Computed values

compound & system & functional & remark & Q$_{Bader}$ of O (ground state) [e] & Q$_{Bader}$ of O (final state, incl. core-hole charge) [e] & Bader electrons gained by the adsorbate upon core-hole creation (overestimates the charge transfer) \\
\hline
a-Al$_{2}$O$_{3}$ functionalized with OH at 7.2 groups/nm² & O atom (bonded to H and P; donating an H bond to O) of intact adsorbed BuPO3H2, coverage 0.45 per nm² & r2SCAN on r2SCAN+rVV10 geometries & one small patch, and a learned potential made the glass; the surface is metastable, as it has a lower form & -1.48 & -0.83 & 0.15 \\